formula, space group, method, result
tetragonal mercury indium selenide (HgIn2Se4), P-42m, r2SCAN, r2SCAN high-frequency relative permittivity 7.66
rhombohedral BiPd4Te7, R3, linear response in r2SCAN, λ 0.77
monoclinic Sc6SiS5, C2/m, r2SCAN, shear elastic modulus 62 GPa; tensile modulus 154 GPa
orthorhombic Na2AuSb, Cmcm, HSE06, theoretical VBM–CBM gap 0.66 eV